Computed values

perovskite CaTiO3/CaHfO3 (110) superlattice, alternating 1 and 1 cation layers, stress-free, space group P21/c by r2SCAN+rVV10 (remark: not checked against measurements) → maximum deviation of oxygen from its ideal crystallographic position 0.59 Å